Simulation summary

r2SCAN meta-GGA predicts that orthorhombic Pd1 Pt1 Zn1 (space group Cmmm) has a formation energy of -0.46 eV/atom.
Experimentally, VO(PO4) (phase not stated) has a formation enthalpy of -1658.5 kJ/mol (298 K). r2SCAN meta-GGA gives beta-VO(PO4) (space group Pnma) a formation energy of -2.43 eV/atom.
r2SCAN meta-GGA gives orthorhombic Pt5 Ru1 Zr2 (space group Pbam) a formation energy of -0.99 eV/atom.
r2SCAN+rVV10 gives orthorhombic Au1 Rb1 Te3 Th1 (space group Cmcm) a formation energy of -1.16 eV/atom.
r2SCAN meta-GGA gives monoclinic Au8 Pd2 Sc1 (space group C2/m) a formation energy of -0.31 eV/atom.
r2SCAN meta-GGA predicts that NpAgSb2 (space group P4/nmm) has a formation energy of -0.62 eV/atom.
r2SCAN meta-GGA gives tetragonal Ni2 Pd1 Sc1 (space group P4/mmm) a formation energy of -0.50 eV/atom.
r2SCAN+U predicts that trigonal Cr1 O6 Pa1 Ru1 (space group P-31c) has a formation energy of -2.42 eV/atom.
r2SCAN meta-GGA gives monoclinic Ba3 Ga1 In3 (space group C2/m) a formation energy of -0.56 eV/atom.
r2SCAN meta-GGA gives hexagonal Ca1 Ge1 Ni2 (space group P6_3/mmc) a formation energy of -0.45 eV/atom.
When UP2O7 (α, Pa-3) is measured, the formation enthalpy is -2852 kJ/mol (298 K). r2SCAN+U predicts that UP2O7 (space group Pna21) has a formation energy of -2.89 eV/atom.
r2SCAN meta-GGA predicts that rhombohedral Fe2 Mn7 Zr3 (space group R-3m) has a formation energy of -0.03 eV/atom.
r2SCAN meta-GGA gives orthorhombic Ge6 Sr7 (space group Pnma) a formation energy of -0.70 eV/atom.
r2SCAN meta-GGA gives MgNbNi6 (space group P4/mmm) a formation energy of -0.20 eV/atom.
r2SCAN meta-GGA predicts that cubic Ga2 N1 Nb3 (space group P4_132) has a formation energy of -0.74 eV/atom.
r2SCAN meta-GGA predicts that LiBaScS3 (space group Cmcm) has a formation energy of -2.15 eV/atom.
r2SCAN meta-GGA gives hexagonal P1 Rh1 Ti1 (space group P-62m) a formation energy of -1.20 eV/atom.
r2SCAN+U+rVV10 gives Ag2CrBr6 (space group P-1) a formation energy of -0.62 eV/atom.
r2SCAN meta-GGA gives orthorhombic Ca1 Ir1 Mg4 (space group Pmma) a formation energy of -0.27 eV/atom.
r2SCAN meta-GGA predicts that SrPd2GeSi (space group P4/nmm) has a formation energy of -0.73 eV/atom.
r2SCAN meta-GGA predicts that Zr4MoC5 (space group R-3m) has a formation energy of -0.78 eV/atom.
r2SCAN meta-GGA predicts that cubic thallium magnesium fluoride (space group Pm-3m) has a formation energy of -3.07 eV/atom.
r2SCAN meta-GGA predicts that monoclinic Au6 Mg2 Sn1 (space group C2/m) has a formation energy of -0.32 eV/atom.
r2SCAN meta-GGA gives orthorhombic Co1 Mo1 Ta1 (space group Ima2) a formation energy of -0.05 eV/atom.
r2SCAN meta-GGA predicts that cubic Ba4 Mo1 O12 Pu3 (space group Im-3m) has a formation energy of -3.10 eV/atom.
r2SCAN+rVV10 gives Cs3AcBi2Te6 (space group C2/m) a formation energy of -1.08 eV/atom.
r2SCAN meta-GGA gives monoclinic Li1 Na2 Pa1 S4 (space group P2/m) a formation energy of -1.67 eV/atom.
r2SCAN meta-GGA predicts that monoclinic Cu3 Ge1 O4 (space group Cm) has a formation energy of -0.94 eV/atom.
r2SCAN+rVV10 gives monoclinic Na2 Pa2 Te6 Th1 (space group C2/m) a formation energy of -1.13 eV/atom.
r2SCAN meta-GGA gives monoclinic Ag3 F7 Pb1 (space group Cm) a formation energy of -1.62 eV/atom.
r2SCAN meta-GGA gives tetragonal Co1 Pt9 Rh2 (space group P4/mmm) a formation energy of -0.06 eV/atom.
r2SCAN meta-GGA gives orthorhombic Hf5 Sc1 Zn6 (space group Immm) a formation energy of -0.25 eV/atom.